According to PBEsol, the Co1 H8 Ni3 (111) surface (Pm-3m) (spin-unpolarized) has an electron work function of 5.2 eV.
At the r2SCAN+rVV10 level, the Te4 Tl1 Y2 (0001) surface (R-3m) shows an electron work function of 6.3 eV.
According to PBEsol, the As1 Se3 Y4 (10-12) surface (P6_3/mmc) has an electron work function of 3.1 eV.
At the r2SCAN+rVV10 level, the (051) surface of Bi2Sb (Imma) shows an electron work function of 4.0 eV.
According to r2SCAN, the Cu1 Ga3 Zr2 (010) surface (Cm) has an electron work function of 4.4 eV.
At the r2SCAN level, the Al1 Hf2 Si2 (121) surface (Immm) shows an electron work function of 3.9 eV.
According to r2SCAN+rVV10, the Mo5 Ru1 (10-10) surface (P-3m1) has an electron work function of 4.2 eV.
At the r2SCAN level, the Bi1 O4 Ra2 (112) surface (I4/mmm) shows an electron work function of 2.4 eV.
According to r2SCAN, the C3 V2 W1 (10-10) surface (P6_3/mmc) has an electron work function of 4.6 eV.
At the r2SCAN level, the Au4 Ba1 Ca1 (11-24) surface (P6/mmm) shows an electron work function of 3.0 eV.
At the r2SCAN level, the ThCr2Si2-type BaPd2As2 (112) surface shows an electron work function of 3.5 eV.
At the r2SCAN level, the Os1 Ta3 (101) surface (P4/mmm) shows an electron work function of 3.9 eV.
According to PBEsol, the Mo5 Re4 Ti2 W3 (107) surface (P4/mmm) has an electron work function of 4.8 eV.
At the r2SCAN level, the B4 Os4 Pr1 (100) surface (P4_2/n) shows an electron work function of 5.1 eV.
At the r2SCAN+rVV10 level, the Si2 Te1 Zn1 (11-20) surface (R3m) shows an electron work function of 4.8 eV.
At the r2SCAN level, the C4 Cr3 Tc2 (10-12) surface (P6_3/mmc) (spin-unpolarized) shows an electron work function of 4.7 eV.
According to r2SCAN, the (2-1-13) surface of Zr8Re (R-3) has an electron work function of 4.1 eV.
According to r2SCAN, the (10-11) surface of Y4Tc6RuRh (P-3m1) has an electron work function of 3.2 eV.
According to r2SCAN, the Au2 Ba1 Ge2 (103) surface (I4/mmm) has an electron work function of 3.7 eV.
At the r2SCAN level, the Si4 Ti5 (120) surface (Pnma) shows an electron work function of 4.0 eV.
According to r2SCAN, the Al4 Au1 Sr1 (021) surface (Cmcm) has an electron work function of 3.1 eV.
According to r2SCAN, the Ni3 Si2 (100) surface (Cmcm) (spin-unpolarized) has an electron work function of 4.9 eV.
At the r2SCAN level, the Ga2 Li1 (511) surface (Cmmm) shows an electron work function of 3.9 eV.
At the r2SCAN level, the hollandite-type KV4O8 (100) surface shows an electron work function of 3.7 eV.
At the r2SCAN level, the (110) surface of NaRuO2 (C2/m) shows an electron work function of 3.9 eV.
According to r2SCAN, the (0001) surface of LiRh3Ge6 (P-3m1) has an electron work function of 3.5 eV.
According to r2SCAN, the Al2 Pt1 Ru1 (102) surface (P4/mmm) has an electron work function of 4.9 eV.
At the r2SCAN level, the Nb6 Zr1 (70-71) surface (R-3) shows an electron work function of 3.7 eV.
According to r2SCAN, the Au1 Ga1 Mg1 (111) surface (P4/nmm) has an electron work function of 4.2 eV.
At the r2SCAN level, the Ni2 P2 Sr1 (105) surface (I4/mmm) (spin-unpolarized) shows an electron work function of 3.1 eV.
According to r2SCAN, the Mg4 O1 (0001) surface (R-3m) has an electron work function of 4.0 eV.
At the r2SCAN level, the (112) surface of Co5Pt2 (C2/m) shows an electron work function of 5.1 eV.